At the GLLB-SC level, silver plumbite (Ag2PbO2) (C2/c, No. 15) ((001)-plane biaxial strain: -1.5%) shows a theoretical minimum direct band gap of 3.124 eV.